{"formula": "osmium(0001)–antimony trioxide (100) (valentinite structure) interface", "xc": "r2SCAN+rVV10", "interfacial spacing d [Å]": 2.49}
{"formula": "titanium nitride (001)–hafnium oxide (001) (tetragonal zirconia structure) interface", "xc": "r2SCAN+rVV10", "interfacial spacing d [Å]": 2.19}